bare MgO(100), C atom (in C5H7O2; bonded to O and 2 C; one of 2 alike) of reacted acetylacetone (enol) (split into C5H7O2 (on Mg) and H (on O)), coverage 0.71 per nm²
functional: r2SCAN ΔSCF on r2SCAN+rVV10 geometries
remark: not checked against measurements; other products may be lower; less sure, as electrons probably drifted into a level that the hole pulls down
C 1s CLS (ref. C in gas-phase acacH, bonded to O and 2 C, heavy-neighbour distances 1.31, 1.38 and 1.49 Å): -1.72 eV
final-state (screening) part of the C 1s shift (relative to C bonded to O and 2 C in gaseous Hacac, 1.31, 1.38 and 1.49 Å from its heavy neighbours): -0.94 eV